Simulation summary

a-InGaZnO4 obtained at a quenching rate of 270 K ps⁻¹, O atom (bonded to 1 In, 1 Ga and 1 Zn; 3.71 Å from the defect) at an O vacancy (charge +2; the missing O was bonded to 3 In; nearest metals In at 2.3 Å, In at 2.5 Å, In at 2.7 Å, In at 3.2 Å and Ga at 3.5 Å) / LAK on r2SCAN geometries (remark: such values missed their lab check; a learned potential made the glass) / ¹⁷O quadrupolar coupling constant C_Q: 4.03 MHz